DFT results

Within DFT (r2SCAN), CuHgF7 (P-1) is found to have an E$_f$ of -1.26 eV per atom.
Within DFT (r2SCAN), NbGa$_2$O$_5$ (#33) is found to have an E$_f$ of -2.34 eV per atom.
Ru$_2$SiO$_7$ (#15) was studied in r2SCAN+rVV10, where its E$_f$ equals -1.60 eV per atom.
AgAlO2 (P63/mmc) was studied in DFT (r2SCAN), where its E$_f$ equals -2.18 eV per atom.
AgGa2ZrO6 (P2/c) was studied in DFT (r2SCAN), where its E$_f$ equals -2.13 eV per atom.
Within DFT (r2SCAN), ordered Hf$_{1.5}$Ti$_{0.5}$N (#38) is found to have an E$_f$ of -1.35 eV per atom.
Within DFT (r2SCAN), Zr$_2$SiN$_4$ (#51) is found to have an E$_f$ of -1.55 eV per atom.
Ni$_5$MgSc (#166) was studied in DFT (r2SCAN), where its E$_f$ equals -0.31 eV per atom.